Simulation summary

Task: estimate the DFT-r2SCAN result for Si substituting for Co at the coincidence interface of B20 CoSi(001) with bcc Ta(110) (substituting for Co 1.0 Å from the interface plane, one antisite atom per 1.15 nm², matched at 6:15 surface cells, rotated by 1°, Ta strained by 2.7% and -3.2%) (remark: not checked against measurements; an idealized interface, with no sites tried inside the Ta; r2SCAN probably overstates its magnetism; the host has moments that may be an artifact; the interface was relaxed in a higher electronic state).
Answer: segregation energy from a substitutional site in bulk CoSi (negative if bound) -1.46 eV

Q: What does DFT-r2SCAN give for P substituting for Co at the coincidence interface of B20 CoSi(001) with Ta-terminated WC-type TaN(0001) (A = 1.54 nm² per solute, coincidence lattice of 8:21 surface meshes, azimuthal rotation 0°, TaN strained by -0.5% and -1.5%) (remark: not checked against measurements; an idealized interface, with no sites tried inside the TaN; r2SCAN probably overstates its magnetism; a lower, rearranged form isn't counted; the host has moments that may be an artifact; the interface was relaxed in a higher electronic state; the solute relaxes over 1 Å off that site)?
A: The segregation energy from a substitutional site in bulk CoSi (negative if bound) (most stable site) is -2.91 eV.